HSE06 on r2SCAN geometries predicts that an O atom (bonded to 1 In and 2 Ga at 1.83 to 2.14 Å) (the lower in coupling of 2 such) in amorphous In-Ga oxide (In:Ga = 1:5) (defect-free, quenched sample 5) (remark: such values missed their lab check; a learned potential made the glass) has a ¹⁷O C_Q of 4.30 MHz.